Simulation summary

LAK on r2SCAN geometries gives an O atom (bonded to 2 In and 2 Zn; 3.45 Å from the defect) at interstitial H (charge -1; as H on metal; nearest metals Ga at 1.6 Å, Zn at 2.5 Å, Zn at 2.8 Å, Ga at 3.1 Å and Ga at 3.2 Å) in amorphous InGaZnO4 (cooled at 270 K/ps) (remark: such values missed their lab check; a learned potential made the glass; usually not the lowest form at this charge) a ¹⁷O quadrupole coupling constant (C_Q) of 2.02 MHz.